Simulation summary

When B on O's site in cubic Y2O3 [Ia-3] is calculated with r2SCAN with HSE06 band edges (remark: the host's gap may be too narrow), the transition level above valence band (+2/0) is 4.13 eV and the transition level below conduction band (+2/0) is 1.52 eV.

When the Sn-S pair (SnGe–SGe) in Ge (ground-state configuration in each charge state) is calculated with DD-r2SCAN, the transition level above valence band (+1/0) is 0.47 eV, the pressure coefficient of the transition level's height above the valence band (+1/0) is -17 meV/GPa and the pressure coefficient of the transition level's depth below the conduction band (+1/0) is 66 meV/GPa.

When an Ag-on-Y substitution (AgY) in YAG (Al<sub>5</sub>Y<sub>3</sub>O<sub>12</sub>) [Ia-3d] is calculated with HSE06 (remark: less sure for a partly filled d or f shell; the host's gap may be too narrow), the transition level above valence band (0/-1) is 1.50 eV, the transition level below conduction band (0/-1) is 4.79 eV, the transition level above valence band (-1/-2) is 2.78 eV and the transition level below conduction band (-1/-2) is 3.50 eV.

We ran HSE06 on a W-on-Ge substitution (WGe) in rutile GeO<sub>2</sub> (remark: spin-orbit coupling matters here, and is left out; less sure for a partly filled d or f shell; the host's gap may be too narrow) and found that its transition level above valence band (+2/+1) is 1.56 eV and its transition level below conduction band (+2/+1) is 2.22 eV.

We ran DD-RSH-CAM on the Ag interstitial (Ag<sub>i</sub>) in α-AlF<sub>3</sub> (remark: a lower state may be missing; less sure for a partly filled d or f shell; the carriers may be the host's own; a charge may not be stable; the host's gap may be too wide; this method missed its lab check) and found that its transition level above valence band (+3/+2) is 0.74 eV, its transition level below conduction band (+3/+2) is 14.78 eV, its transition level above valence band (+2/+1) is 3.98 eV and its transition level below conduction band (+2/+1) is 11.55 eV.

When the Ni interstitial (Ni<sub>i</sub>) in cristobalite-like GeSe<sub>2</sub> [I-42d] is calculated with DD-RSH-CAM (remark: a lower state may be missing; less sure for a partly filled d or f shell; this method missed its lab check), the transition level above valence band (+2/+1) is 1.56 eV, the transition level below conduction band (+2/+1) is 1.29 eV, the transition level above valence band (+1/-1) is 2.27 eV and the transition level below conduction band (+1/-1) is 0.58 eV.

We ran r2SCAN with HSE06 band edges + a hydrogenic model with r2SCAN's band mass on Br on S's site in zinc-blende ZnS [F-43m] (remark: the host's gap may be too narrow; this method missed its lab check) and found that its transition level above valence band (+1/0) is 3.34 eV and its transition level below conduction band (+1/0) is 0.04 eV.

When a Sc vacancy defect (VSc) in bixbyite Sc<sub>2</sub>O<sub>3</sub> (Sc site, CN = 6 (O), d<sub>avg</sub> = 2.12 Å, M = 1 μB (q = +2), 0 μB (q = +1)) is calculated with HSE06 (remark: the same atoms are lower as another defect; the spin is unsure; may be a broken-symmetry spin state), the transition level above valence band (+2/+1) is 0.69 eV and the transition level below conduction band (+2/+1) is 5.02 eV.

When the Pt interstitial (Pt<sub>i</sub>) in GaP (gallium phosphide) is calculated with HSE06 (remark: a lower state may be missing; spin-orbit coupling matters here, and is left out; less sure for a partly filled d or f shell; a charge may not be stable; this method missed its lab check), the transition level above valence band (+2/+1) is 0.04 eV and the transition level below conduction band (+2/+1) is 2.22 eV.

We ran G₀W₀@r2SCAN + r2SCAN relaxation energies on Ag on Ti's site in tetragonal BaTiO3 [P4mm] (remark: the perfect host is probably unstable at 0 K; less sure for a partly filled d or f shell; a charge may not be stable; the host's gap is unsure; not converged with the cell's size; not checked against measurements) and found that its transition level above valence band (+1/0) is 0.44 eV and its transition level above valence band (0/-1) is 0.43 eV.

We ran r2SCAN+rVV10 on (NH<sub>3</sub>)_S in free-standing monolayer 2H-WS<sub>2</sub> (remark: the same atoms are lower as another defect; such values missed their lab check) and found that its transition level above valence band (+1/0) is 0.22 eV, its transition level below conduction band (+1/0) is 1.75 eV, its transition level relative to the vacuum level (+1/0) is -5.73 eV, its transition level above valence band (0/-1) is 1.84 eV, its transition level below conduction band (0/-1) is 0.13 eV and its transition level relative to the vacuum level (0/-1) is -4.11 eV.

When the P-P pair (PSi–PSi) in ZrSiO<sub>4</sub> [I4<sub>1</sub>/amd] (ground-state configuration in each charge state) is calculated with HSE06 (remark: the pair may not be bound; not checked against measurements), the transition level above valence band (0/-2) is 5.85 eV, the pressure coefficient of the transition level's height above the valence band (0/-2) is 24 meV/GPa and the pressure coefficient of the transition level's depth below the conduction band (0/-2) is 3 meV/GPa.